DFT results

compound; space group; method; remark; result
P-6m2 NbN(10-10) on R-3m LaCuO2(01-12), fit 2; -; r2SCAN+rVV10 with HSE06 band edges; this method failed a lab check: a barrier's change between two metals on one substrate; "electron Schottky barrier 2.91 eV; hole Schottky barrier 0.908 eV"
orthorhombic barium indate (100) covered by L12 VRh₃(100); -; r2SCAN+rVV10; this method failed a lab check: work of separation; ideal work of separation (W_sep) 2.63 J/m²
ZrRuGe; Ima2; DFT (r2SCAN); -; ΔE_f -0.85 eV atom⁻¹
cubic boron arsenide (111)B covered by MAX-phase Zr₂InN(0001); -; r2SCAN+rVV10; -; shortest interfacial contact distance 2.83 Å
body-centered cubic tungsten(111) covered by face-centered cubic gold(111); -; r2SCAN+rVV10; -; "ideal work of separation (W_sep) 3.59 J/m²; shortest interfacial contact distance 2.71 Å; work function difference (Au minus W) 0.984 eV"
iron(110) on top of tantalum hemicarbide (0001); -; r2SCAN+rVV10; -; "separation work 5.42 J/m²; work of adhesion (limited to the metal's work of cohesion) 5.42 J/m²; Young's contact angle 24.6 degrees; interfacial distance 2.23 Å"
cubic zinc selenide (100) covered by defect chalcopyrite zinc aluminum selenide (100); -; r2SCAN+rVV10; -; "ideal work of separation (W_sep) 1.62 J/m²; shortest interfacial contact distance 2.34 Å; interfacial dipole energy -0.397 eV"
corundum-type chromia(011̄2) with a hexagonal aluminum nitride (112̄0) overlayer; -; r2SCAN+rVV10 with HSE06 band edges; -; "valence-band edge of AlN above that of Cr₂O₃ 0.0195 eV; conduction-band edge of AlN above that of Cr₂O₃ 1.12 eV"
a-Hf₂Y₂O₇/4H-SiC; -; r2SCAN with hybrid band edges; a learned potential made the glass; valence-band edge of 4H-SiC above that of Hf₂Y₂O₇ 2.52 eV
2D heterostructure lanthanum oxybromide/WTeS; -; r2SCAN+rVV10 with HSE06 band edges; -; conduction-band edge of LaOBr above that of WTeS 2.01 eV
tetragonal copper indium diselenide (110) covered by orthorhombic silicon diselenide (010), lattice match 2; -; r2SCAN+rVV10; -; "ideal work of separation (W_sep) 0.187 J/m²; shortest interfacial contact distance 3.29 Å; interfacial dipole energy -0.423 eV"
indium arsenide/Al₀.₆₈₇₅Ga₀.₃₁₂₅P₀.₀₆₂₅Sb₀.₉₃₇₅ heterojunction, coherently strained to (001)-oriented InAs; -; HSE06 + SOC; -; "conduction-band edge of Al₀.₆₈₇₅Ga₀.₃₁₂₅P₀.₀₆₂₅Sb₀.₉₃₇₅ above that of InAs 1.38 eV; valence-band edge of InAs above that of Al₀.₆₈₇₅Ga₀.₃₁₂₅P₀.₀₆₂₅Sb₀.₉₃₇₅ -0.307 eV; computed E_g(InAs) 0.300 eV; computed E_g(Al₀.₆₈₇₅Ga₀.₃₁₂₅P₀.₀₆₂₅Sb₀.₉₃₇₅) 1.37 eV"
titanium dioxide (101) (P4₂/mnm) with a trigonal SrGeTeO₆(112̄0) overlayer; -; r2SCAN+rVV10 with HSE06 band edges; -; "valence-band edge of SrGeTeO₆ above that of TiO₂ -1.68 eV; conduction-band edge of SrGeTeO₆ above that of TiO₂ 0.194 eV"
2D heterostructure tungsten sulfoselenide/molybdenum diselenide; -; r2SCAN+rVV10; -; "interfacial binding energy (E_b) 17.4 meV/Å²; interlayer distance 3.47 Å; interface dipole potential step 0.0310 eV"
Fddd TiGe2(010) on R-3c Ga2O3(0001); -; r2SCAN+rVV10; this method failed a lab check: work of separation; ideal work of separation (W_sep) 1.11 J/m²
monoclinic gallium oxide (100) covered by tin selenide (010) (Cmcm); -; r2SCAN+rVV10; -; "ideal work of separation (W_sep) 0.560 J/m²; shortest interfacial contact distance 2.95 Å; interfacial dipole energy -0.685 eV"
triclinic magnesium pyrovanadate (001) covered by face-centered cubic aluminum(110), lattice match 3; -; r2SCAN+rVV10; -; "shortest interfacial contact distance 1.76 Å; interfacial dipole energy -0.225 eV"
film of hexagonal hafnium(101̄0) on cubic barium sulfide (100); -; r2SCAN+rVV10 with HSE06 band edges; this method failed a lab check: a barrier's change between two metals on one substrate; "electron Schottky barrier 0.0771 eV; hole Schottky barrier 2.99 eV"
Pm-3m Ti3InN(111) on Fm-3m Cu(111), fit 3; -; r2SCAN+rVV10; -; "ideal work of separation (W_sep) 3.53 J/m²; shortest interfacial contact distance 2.48 Å; work function difference (Ti₃InN minus Cu) -0.351 eV"
IrSc–a-HfO₂ interface; -; DFT (r2SCAN); "a learned potential made the glass; this method failed a lab check: effective work function on HfO₂"; effective work function (EWF) 3.65 eV
rhombohedral barium hexafluorogermanate (112̄0) with a tetragonal magnesium fluoride (100) overlayer; -; r2SCAN+rVV10 with HSE06 band edges; -; "valence-band edge of MgF₂ above that of BaGeF₆ 0.254 eV; conduction-band edge of MgF₂ above that of BaGeF₆ 1.33 eV"
tetragonal zinc gallium selenide (100) covered by cubic yttrium dihydride (110); -; r2SCAN+rVV10; -; "shortest interfacial contact distance 2.71 Å; interfacial dipole energy -2.94 eV"
orthorhombic CdGaON; Pca2₁, orthorhombic; r2SCAN+rVV10; -; cell volume per atom 13.3 Å³ per atom
trigonal calcium magnesium nitride (0001) covered by cubic strontium sulfide (100); -; r2SCAN+rVV10; -; "ideal work of separation (W_sep) 0.536 J/m²; shortest interfacial contact distance 2.67 Å; interfacial dipole energy -0.194 eV"
F-43m ZnS(110) on Pnma Ca2GeO4(010); -; r2SCAN+rVV10; -; "ideal work of separation (W_sep) 1.14 J/m²; shortest interfacial contact distance 1.97 Å; interfacial dipole energy 1.85 eV"
monoclinic GaAl₂N₃(313) slab; Cm, monoclinic; r2SCAN+rVV10; -; γ_surf 2.53 J/m²
single-layer WSSe (Se side down)/gold(100); -; r2SCAN+rVV10 with HSE06 band edges; this method failed a lab check: a barrier's change between two contacts, against spectra; "electron Schottky barrier 1.14 eV; hole Schottky barrier 0.790 eV"
tetragonal Cu₂HgSiTe₄(001) covered by hexagonal tungsten carbide (101̄0); -; r2SCAN+rVV10; this method failed a lab check: work of separation; ideal work of separation (W_sep) 0.993 J/m²
Im-3m Na(100) on I4/mcm Zr2Si(001); -; r2SCAN+rVV10; -; "ideal work of separation (W_sep) 1.23 J/m²; shortest interfacial contact distance 3.26 Å; work function difference (Na minus Zr₂Si) -1.41 eV"
cubic gallium phosphide (111)B covered by trigonal BaMg₂P₂(0001), lattice match 2; -; r2SCAN+rVV10; -; "ideal work of separation (W_sep) 1.37 J/m²; shortest interfacial contact distance 2.50 Å; interfacial dipole energy -1.76 eV"
tetragonal Cu₂CdSiTe₄(001) covered by tetragonal lead titanate (210); -; r2SCAN+rVV10; -; "ideal work of separation (W_sep) 0.801 J/m²; shortest interfacial contact distance 1.87 Å; interfacial dipole energy -0.0869 eV"
Pm-3m TmAu(111) on P-3m1 BaMg2Sb2(0001), fit 2; -; r2SCAN+rVV10; -; "shortest interfacial contact distance 3.01 Å; interfacial dipole energy 0.181 eV"